crystal	symmetry	case	theory	remark	result
amorphous In-Ga-Zn-O (In:Ga:Zn = 1:4:1)	-	O atom (bonded to 2 Ga and 1 Zn; 3.52 Å from the defect) at an O vacancy (charge 0; the missing O was bonded to 3 Ga and 1 Zn; nearest metals Ga at 1.4 Å, Ga at 1.8 Å, Ga at 2.4 Å, Zn at 2.5 Å and Ga at 3.7 Å)	r²SCAN	such values missed their lab check; a learned potential made the glass	¹⁷O NMR quadrupolar coupling parameter C_Q -4.99 MHz; asymmetry parameter η of the electric field gradient tensor 0.73
reaction ZrF* + H* → Zr* + HF* on Al-terminated D023-ZrAl3(110)	-	-	optB88-vdW//rev-vdW-DF2	the same calculation in rev-vdW-DF2 missed its lab check; the saddle is only one stage's, and another may be higher; DFT didn't follow the whole path	energy barrier measured from the isolated adsorbed reactants 2.69 eV
wurtzite ZnO	No. 186	Ga_{Zn}–Na_{Zn} complex, lowest formation energy configuration for each q	DD-r2SCAN	not checked against measurements	algebraically smallest eigenvalue of Pij, the elastic dipole tensor, in the 0 charge state (positive if the crystal expands) 3.1 eV; middle principal value of the elastic dipole tensor Pij at q = 0 (positive = expands the crystal) 4.2 eV; maximum eigenvalue of the elastic dipole tensor Pij for q = 0 (positive = expansive) 5.1 eV
rhombohedral LaAlO3	R-3c	F migration by the interstitial mechanism, path: the lowest for long-range travel within one plane, charge +1	r²SCAN	rough, as the host's stress is far from linear; depends on the cell's size; a rival form or path lies close; not checked against measurements	volume of migration, defined as +∂Em/∂p 1.9 Å3; biaxial strain sensitivity of the activation energy for migration, (001) plane, tension positive 19 meV/%; minimum strain derivative of the migration barrier over orientations, uniaxial stress along [100] (tensile strain positive) -75 meV/%; upper limit over orientations of the slope of hopping barrier versus tensile strain, uniaxial loading along [100] 49 meV/%